beta-TiCl3 (P63/mcm) was studied in r²SCAN+U, where its total magnetic moment per atom equals 0.00 μB per atom.

Within r²SCAN+D4, CH2P2Cl4 (C2) is found to have a volume of 23.4 Å^3/atom.

Within HSE06+D3, Sb2S3 (Cm) is found to have a formation energy per atom of -0.20 eV/atom. When Sb2S3 (orange) is measured, the formation enthalpy is -147.3 kJ/mol.

HgPtF6 (R-3) was studied in GGA-PBE, where its volume equals 15.4 Å^3/atom.

Within HSE06 hybrid DFT, LiLuO2 (P3m1) is found to have a calculated Eg^dir of 5.85 eV and a calculated density of 7.11 g/cm³.

Within HSE06 hybrid DFT, ScWO4 (P-1) is found to have a calculated Eg^dir of 2.11 eV.

PrPdSn (Pnma) was studied in GGA-PBE (remark: 4f moments left out), where its total magnetic moment per atom equals 0.00 μB per atom.

CrO3 (Ama2) was studied in r²SCAN+rVV10, where its calculated density equals 3.02 g/cm³, its energy above the convex hull of competing phases equals 42 meV/atom and its energy of cohesion equals 4.73 eV/atom. In the lab, it shows a density of 2.81 g/cm³ (orthorhombic) and a cohesive energy of 1733.6 kJ/mol, or 4.4919 eV per atom (standard enthalpy of atomisation at 298 K).

Within r2SCAN meta-GGA, LuZrPt2Pb (P42/mnm) is found to have a calculated density of 13.97 g/cm³, an energy above the convex hull of competing phases of 53 meV/atom, an energy of cohesion of 5.87 eV/atom and an electronic DOS g(EF) of 0.45 per eV per atom.

AgCuI2 (P-4m2) was studied in HSE06 hybrid DFT, where its calculated Eg^dir equals 2.43 eV.

Ce2GdTh6 (I4mm) was studied in r2SCAN meta-GGA, where its volume equals 31.8 Å^3/atom.

Cs2Tl4Se3 (P-1) was studied in r²SCAN+rVV10, where its volume equals 35.2 Å^3/atom.

Within r²SCAN+rVV10, RbAuO (Pnma) is found to have a formation energy per atom of -0.86 eV/atom.

K2CuO2 (Immm) was studied in r²SCAN+rVV10, where its volume equals 15.0 Å^3/atom.

Ra2PI (R-3m) was studied in r²SCAN+rVV10, where its formation energy per atom equals -1.57 eV/atom.

monoclinic V6C5 (C2/m) was studied in GGA-PBE, where its total magnetic moment per atom equals 0.00 μB per atom.

Within r²SCAN+U with independent particles and HSE06's gap, at 589 nm, MnMo2O4 (R-3m) (gap: HSE06, wavelength: 589, thickness: 500) is found to have a n at 589 nm (for ħω < direct Eg) of 2.34 and an optical birefringence at λ = 589 nm (provided ħω is below the direct bandgap) of 0.060.

LiBO2 (P21) was studied in r²SCANh, where its total magnetic moment per atom equals 0.00 μB per atom.

Within r²SCAN+rVV10, In2ZrBr6 (Fm-3m) is found to have a total magnetic moment per atom of 0.00 μB per atom.

Within GGA-PBE, Ba2VCl6 (Fm-3m) is found to have a total magnetic moment per atom of 0.00 μB per atom.

La2NiFeO6 (R-3) was studied in r²SCAN+U (remark: the magnetic order is undecided), where its highest magnetic moment on any atom equals 3.73 μB, its μ_0M_s equals 0.59 T, its spin polarization ratio at the Fermi energy (absolute value) equals 100 % and its lowest energy among non-FM spin configurations, referenced to FM equals 4 meV per magnetic atom.

Within HSE06 hybrid DFT, Ge7Te2I10 (P-3m1) is found to have a calculated Eg^dir of 0.85 eV.

Within r²SCAN+rVV10, Ag3NbSe4 (I-42m) is found to have a calculated density of 5.79 g/cm³ and an energy of cohesion of 3.76 eV/atom.

Within r2SCAN meta-GGA, AgCrZrS4 (Imma) is found to have a calculated density of 4.38 g/cm³, an energy above the convex hull of competing phases of 6 meV/atom and an energy of cohesion of 4.60 eV/atom.